Calculated properties

| Compound | Symmetry | Functional | Result |
|---|---|---|---|
| Ni₅PSn | No. 123 | OFR2 | volume 12 Å³/atom |
| Nb₂Ni₃Si₄ | No. 164 | MACE-MPA-0 (machine-learned potential) | elastic constant C44 38.78 GPa; Poisson's ratio (Hill average) 0.375; longitudinal speed of sound in a polycrystal 6.190 km/s; transverse speed of sound in a polycrystal 2.767 km/s; elastic Debye temperature 380.4 K |